Calculated properties

Formula	Space group	Method	Result
CsRbPtSe2	Imm2, No. 44	r2SCAN+rVV10	electron density of states mass 2.7 m_e; effective density of conduction states at 300 K 1.1e+20 per cm³; distance to the next conduction band 1.75 eV; hole mass 1.2 m_e; hole density of states mass 1.3 m_e; effective density of valence states at 300 K 3.7e+19 per cm³
C17H13N3OS	P21/m, No. 11	r2SCAN+rVV10	electron density of states mass 6.2 m_e; effective density of conduction states at 300 K 3.9e+20 per cm³; distance to the next conduction band 0.05 eV; hole mass 1.5 m_e; hole density of states mass 2.4 m_e; effective density of valence states at 300 K 9.1e+19 per cm³
MnGa2TeS3	P1, No. 1	DFT-r2SCAN	electron density of states mass 1.6 m_e; effective density of conduction states at 300 K 5.3e+19 per cm³; distance to the next conduction band of its spin 0.03 eV; hole mass 2.2 m_e; hole density of states mass 4.4 m_e; effective density of valence states at 300 K 2.3e+20 per cm³
NpCl3	P63/m, No. 176	r2SCAN+rVV10	electron density of states mass 37 m_e; effective density of conduction states at 300 K 5.8e+21 per cm³; distance to the next conduction band of its spin 0.00 eV; hole density of states mass 36 m_e; effective density of valence states at 300 K 5.4e+21 per cm³; distance to the next valence band of its spin 0.00 eV